Simulation summary

rhombohedral RbGeP (R3m, rhombohedral)
functional: HSE06+D3
average volume per atom: 25 Å³/atom

RbCu2TaTe4 (Ama2)
functional: r2SCAN+rVV10
ρ_calc: 6.08 g/cm³
ΔE vs. competing phases: -5 meV per atom
atomisation energy per atom: 3.96 eV atom⁻¹

Hf3Os2AgBi (I4/mmm), (001) surface, slab: large
functional: r²SCAN
ΔE_H* (r2SCAN): 0.10 eV

cubic Zn₃Sb₂O₃F₆ (I4̄3m, cubic)
functional: HSE
net magnetization: 0.0 μ_B/atom

tetragonal ZnIr₄ (I4/m, tetragonal)
functional: r²SCAN
compression modulus: 309 GPa

orthorhombic Ag₂Nd₂Ba₃O₅Te₂ (Cmc2₁, orthorhombic)
functional: r²SCAN
average volume per atom: 23 Å³/atom

orthorhombic strontium hafnate (Pnma, orthorhombic)
functional: r²SCAN
G: 97 GPa
Young's modulus E: 243 GPa
expt.: shear modulus = 87.9 GPa (orthorhombic perovskite, ceramic, 298 K, 91% dense, ultrasonic pulse-echo), Young's modulus = 194 GPa (perovskite)

tetragonal Ni₉LaGe₄ (I4/mcm, tetragonal), Cᵢ
functional: r²SCAN
single-atom carbon binding energy in the host: -0.15 eV
volume change on inserting one C atom: 7.7 Å³
change in total magnetic moment of the cell on adding one C atom: 1.58 μ_B

La2GeSe (I41/amd)
functional: r²SCAN
G: 39 GPa
Young's modulus E: 96 GPa

Zr3TeO8 (P-1), neutral Zr vacancy
functional: r²SCAN
ΔM_tot per vacancy: 0.00 μ_B

murashkoite (iron monophosphide)
functional: r²SCAN
net magnetization: 0.0 μ_B/atom

(101)-oriented tetragonal Ga₄Ni₁₆Ta₆Ge₃ surface (I4/mmm, tetragonal), spin-unpolarized
functional: r²SCAN
E_surf: 2.2 J/m2

SrBi4Ti4O15 (Cmc21)
functional: r²SCAN
net magnetization: 0.0 μ_B/atom

tetragonal tantalum tetratelluride (P4/ncc, tetragonal)
functional: r²SCAN
net magnetization: 0.0 μ_B/atom

tetragonal Ir₄TaSb (I4/mmm, tetragonal)
functional: r²SCAN
net magnetization: 0.0 μ_B/atom

rhombohedral Ti₄ErGd₃O₁₄ (R3̄m, rhombohedral)
functional: HSE
remark: 4f levels left out
calculated min. direct gap: 4.48 eV